Simulation summary

## trigonal MoSi<sub>2</sub>C<sub>3</sub> (space group P3m1)
rev-vdW-DF2 results
remark: doubtful: the average over energy may be far from the value at the Fermi level itself, and can even change the other way
density of states within about 0.4 eV of the Fermi level: 0.335 states/eV per atom